Computed values

Task: estimate the PBEsol on rescaled r2SCAN geometries result for the Ru-Cl pair (Ru on Mo's site and Cl on Mo's site) in Mo (space group Im-3m) (108-site supercell) (remark: the same calculation in r2SCAN missed its lab check on indium's pairs in Cu and Ag).
Answer: maximum binding energy among the configurations examined (attraction positive) 0.327 eV